ordered Cd0.25Zn0.75Se (space group P-4m2), -1.5% biaxial strain in the (110) plane
functional: DFT-PBEsol
lowest optical phonon frequency at Γ (imaginary shown as negative): 42.25 1/cm

Bi3In4SbS12 (space group Pm)
functional: DFT-PBEsol
formation energy per atom: -0.50 eV per atom

AgYF4 (space group P4/mmm)
functional: DFT-PBEsol
conduction-band effective mass: 0.55 m0

ordered ZnIn0.5Ga0.5 (space group P4/mmm)
functional: DFT (r2SCAN)
calculated electronic band gap: 0.00 eV

NiPtY2 (space group P4/mmm)
functional: DFT-PBEsol
remark: doubtful
average vF: 5.981 10⁵ m/s

BiSc3S2Te4 (space group R3m)
functional: r2SCAN+D3(BJ)
density: 5.417 g/cm³
⟨dNN⟩: 2.780 Å
unit-cell parameter a: 4.065 Å
lattice parameter c: 59.01 Å
average Sc-site bond length (first coordination sphere): 2.840 Å

Ir3Sc2Ca (space group P4/mmm)
functional: DFT-PBEsol
N(E) within ~0.2 eV of EF: 0.393 states/eV per atom

W6Ti (space group R-3m)
functional: hybrid DFT (HSE06)
bulk modulus K: 293 GPa

InTl2CsCl6 (space group R3)
functional: hybrid DFT (HSE06)
formation energy per atom: -1.38 eV per atom

RuMo3 (space group P4/mmm)
functional: DFT (r2SCAN)
basal-plane ρλ: 4.942 10⁻¹⁶ Ω m²
ρ0λ along c: 6.815 10⁻¹⁶ Ω m²

SrAs2Se4 (space group P1)
functional: GW (G0W0@HSE06)
calculated electronic band gap: 2.06 eV

Ga2InBSb3P (space group Cm), +1% biaxial strain in the (010) plane
functional: DFT (r2SCAN)
remark: doubtful: the k-mesh, or the interpolation on it, may be too coarse; without LO-TO splitting
maximum zone-center phonon frequency (no LO-TO splitting): 551 1/cm

ZnNa2SiSe4 (space group I-4)
functional: PET-OMAD-S (machine-learned potential)
lowest optical phonon frequency at Γ (imaginary shown as negative): 46.37 1/cm

PbZrCa2O6 (space group R3)
functional: DFT-PBEsol
mean electronic dielectric constant ε∞: 5.062
long-wavelength index of refraction (isotropic average): 2.250
extraordinary minus ordinary refractive index: -0.036

chalcopyrite copper indium disulfide (space group I-42d)
functional: HSE12s
calculated smallest direct gap: 1.602 eV
experimental value: band gap = 1.53 eV (chalcopyrite, 300 K)

Mo2VHf2 (space group R-3m)
functional: hybrid DFT (HSE06)
remark: without LO-TO splitting
maximum zone-center phonon frequency (no LO-TO splitting): 233 1/cm

Ti2TaSiC4 (space group P3m1)
functional: DFT (r2SCAN)
calculated electronic band gap: 0.00 eV

Zn2SeTe (space group P-4m2), +0.5% uniaxial strain along [001]
functional: Stillinger-Weber (force field)
E_strained − E_unstrained: 0.127 meV atom⁻¹
uniaxial stress σ (positive in tension): 0.320 GPa

SrRh2As2 (space group I4/mmm)
functional: PET-OMAD-S (machine-learned potential)
formation energy per atom: -0.80 eV per atom

PdPtHf4 (space group P4/mmm)
functional: DFT (r2SCAN)
unit-cell parameter a: 3.285 Å
lattice parameter c: 10.71 Å
density: 14.58 g/cm³
⟨dNN⟩: 2.872 Å

FeCeGe3 (space group I4mm), at 7.5 GPa
functional: DFT-PBEsol
remark: doubtful: the average over energy may be far from the value at the Fermi level itself, and can even change the other way
N(E) within ~0.2 eV of EF: 0.917 states/eV per atom

La2Rh (space group R-3m)
functional: DFT (r2SCAN)
basal-plane ρλ: 12.54 10⁻¹⁶ Ω m²
ρ0λ along c: 16.72 10⁻¹⁶ Ω m²

Na2CdSnSe4 (space group I-4)
functional: r2SCAN+D3(BJ)
remark: doubtful: it includes the strain energy of another functional's geometry
formation energy per atom: -0.87 eV per atom

MoTiSi2C4 (space group P3m1), at 8 GPa
functional: hybrid DFT (HSE06)
cell volume per atom: 11.2 Å³/atom